{"formula": "barium tantalum rhodium oxide BaTaRhO₆", "sg": "#149", "xc": "DFT-PBEsol", "magnetization M [μB/atom]": 0.22}
{"formula": "Cu2Cr3SbSe8", "sg": "R-3m", "case": "spins parallel", "xc": "DFT (r2SCAN)", "magnetization M [μB/atom]": 0.60}
{"formula": "MoTlOCl4", "sg": "C2", "case": "+3% uniaxial strain along [001]", "xc": "PBEsol+SOC", "magnetization M [μB/atom]": 0.14}
{"formula": "CrVO4", "sg": "Cmmm", "xc": "DFT-PBEsol", "remark": "doubtful", "magnetization M [μB/atom]": 0.50}
{"formula": "Hf-Mn-Pt-Rh compound HfMnPtRh", "sg": "#216", "xc": "DFT (r2SCAN)", "magnetization M [μB/atom]": 1.25}
{"formula": "hafnium titanium vanadium sulfide HfTiVS₆", "sg": "#156", "case": "in the HfTiVSe₆ lattice", "xc": "TM", "magnetization M [μB/atom]": 0.11}
{"formula": "beta-oxygen (O)", "xc": "DD-r²SCANH", "magnetization M [μB/atom]": 1.00}
{"formula": "Pu-Sn compound PuSn₂", "sg": "#65", "xc": "optB86b-vdW", "magnetization M [μB/atom]": 0.00}
{"formula": "Co-Pd compound CoPd₅", "sg": "#187", "case": "+1.6% equibiaxial strain in (0001), other strain components zero", "xc": "DFT-PBEsol", "magnetization M [μB/atom]": 0.63}
{"formula": "WCr2PtP", "sg": "P4/mmm", "xc": "WC", "magnetization M [μB/atom]": 0.00}
{"formula": "Nb-V-Pt compound Nb₂VPt", "sg": "#131", "case": "magnetic ordering: ferromagnetic", "xc": "DFT (r2SCAN)", "magnetization M [μB/atom]": 0.23}
{"formula": "La₂Co₄GeSb₃", "sg": "#115", "xc": "revTPSS", "magnetization M [μB/atom]": 0.18}